Computed values

At the ωB97M-V//ωB97X-D3(BJ) level, gaseous NiBr⁻ (anion of: nickel monobromide) (remark: a ground state's spin is unsure) shows a ground-state 2S + 1 value of 3. According to ωB97M-V//ωB97X-D3(BJ), gaseous VOF2⁺ (cation of: difluorooxovanadium) has a ground-state 2S + 1 value of 1. At the ωB97M-V//PBE0-D3(BJ) level, gaseous In(dmap) (dmap: 1-dimethylamino-2-propoxo) shows a spin multiplicity of the lowest-energy spin state of 1. At the ωB97M-V//ωB97X-D3(BJ) level, gaseous MoCl(CO)⁺ (cation of: carbonylchloromolybdenum) shows a ground-state 2S + 1 value of 5. At the ωB97M-V//ωB97X-D3(BJ) level, gaseous Mo(O)H2⁺ (cation of: dihydridooxomolybdenum) shows a ground-state 2S + 1 value of 2. At the ωB97M-V//ωB97X-D3(BJ) level, gaseous Sn(NMe2)3⁺ (cation of: tris(dimethylamido)tin) shows a ground-state 2S + 1 value of 1. At the ωB97M-V//PBE0-D3(BJ) level, gaseous In(tfac) (tfac: trifluoroacetylacetonato) shows a spin multiplicity of the lowest-energy spin state of 1. According to ωB97M-V//ωB97X-D3(BJ), gaseous Ru(OH)⁻ (anion of: hydroxoruthenium) (remark: a ground state's spin is unsure) has a ground-state 2S + 1 value of 5.